Computed values

1. the reaction Ti(NH2)CpCl* → TiCpCl* + NH2* on N/Ti-terminated TiN(100): harmonic transition-state theory on r²SCAN+rVV10//rev-vdW-DF2 (remark: the same calculation in rev-vdW-DF2 missed its lab check on barriers) log10(k_f/s⁻¹) at 200 °C 0.6, log10(k_f/s⁻¹) at 300 °C 2.8, log10(k_f/s⁻¹) at 400 °C 4.3, log10 of the reverse rate coefficient in s⁻¹ per surface site at 300 °C, for unit coverages of the reacting species 11.3
2. elementary step AlH2Cl* → AlHCl* + H* on the Al-terminated (110) surface of γ-TiAl: harmonic transition-state theory on rev-vdW-DF2 (remark: this method missed its lab check on barriers; a bond is so stretched that an adsorbate may be little more than its pieces) log10(k_f/s⁻¹) at 200 °C 11.4, log10(k_f/s⁻¹) at 300 °C 11.7, log10(k_f/s⁻¹) at 400 °C 11.8